First-principles data

1. SrLi2GeS4 [#121]: GLLB-SC mean electron mass 0.47 m_e
2. ordered Mg0.5Zn0.5O [#8], +2.4% strain along the [010] axis, no transverse cell relaxation: DFT-PBE mean electron mass 0.25 m_e
3. AgNaBr2 [#156]: DFT-r2SCAN mean electron mass 0.32 m_e
4. Sc3GaO6 [#146], -2% equibiaxial strain in (0001): DFT-PBEsol mean electron mass 1.63 m_e
5. ordered Sn0.5Si0.5O2 [#186]: MS2 mean electron mass 0.48 m_e
6. ordered W0.5Mo0.5Te2 [#59], +1.5% [001] uniaxial strain: DFT (LDA) (remark: doubtful) mean electron mass 0.69 m_e
7. hexagonal barium chloride, -0.5% [11-20] uniaxial strain: DFT (LDA) mean electron mass 0.56 m_e
8. ordered Ba3Si0.5Ge0.5O5 [#121], +0.5% equibiaxial strain in (110): DFT-PBEsol mean electron mass 0.48 m_e
9. Sc2GeSiO7 [#8]: DFT-PBEsol mean electron mass 2.46 m_e
10. tetragonal copper(I) sulfide, -0.5% [110] uniaxial strain: DFT-r2SCAN mean electron mass 0.28 m_e
11. SnZrPbSrO6 [#82]: WC mean electron mass 0.42 m_e
12. Cd2BaP2 [#164], +1.6% equibiaxial strain in (0001): GLLB-SC (remark: doubtful) mean electron mass 0.16 m_e
13. Mg6S4TeSe [#146]: GLLB-SC mean electron mass 0.29 m_e
14. BiLi2SbO6 [#146], +1.6% equibiaxial strain in (0001): PW91 mean electron mass 0.45 m_e
15. KBiO2 [P4mm]: PBE+D3(BJ) mean electron mass 0.34 m_e
16. cubic barium stannate, +0.5% [001] uniaxial strain: DFT-r2SCAN mean electron mass 0.19 m_e; vs measured: BaSnO3 (cubic perovskite, Pm-3m): electron mass 0.19 m_e (film, 1.6e+19 carriers per cm³, n-type doped)
17. Sn2PbBaO6 [#38]: DFT-PBE mean electron mass 0.22 m_e
18. SnSiSe4 [C2], -3% biaxial strain in the (010) plane: DFT-PBEsol mean electron mass 0.33 m_e
19. Hf2PbBaO6 [#123]: DFT-PBE (remark: doubtful) mean electron mass 0.84 m_e
20. Sc2Ge2Se5, sheet: DFT-PBE mean electron mass 0.18 m_e
21. Sn3TiS7Se [#156]: LAK mean electron mass 0.89 m_e
22. cubic lead zirconate [#221]: PBE+U mean electron mass 0.27 m_e
23. ordered Ge1.5Si1.5N4 [#146]: DFT-PBEsol mean electron mass 0.36 m_e
24. NaCl-type strontium sulfide, at 4.5 GPa: DFT-r2SCAN mean electron mass 0.39 m_e
25. MoO3, sheet, +3% biaxial strain in its plane: DFT-PBEsol mean electron mass 0.95 m_e
26. Al2LuScO6 [#164]: DFT-PBEsol mean electron mass 0.40 m_e
27. Zn6MgO7 [#44]: PBE+D3(BJ) mean electron mass 0.17 m_e
28. antifluorite K2Se [Fm-3m], +3% biaxial strain in the (001) plane, other dimensions held: DFT-PBEsol mean electron mass 0.32 m_e
29. CaMg2Bi2 [P-3m1], +1% biaxial strain in the (0001) plane, other dimensions held: PBE+D3(BJ) mean electron mass 0.04 m_e
30. Sn2AsPCl2, sheet: DFT-PBEsol mean electron mass 0.11 m_e
31. K5CuSe3 [P-62m], on the lattice of K5NaSe3: DFT-r2SCAN mean electron mass 0.28 m_e
32. Ag2CO3 [C2/c], on the lattice of K2CO3: DFT-PBE mean electron mass 0.58 m_e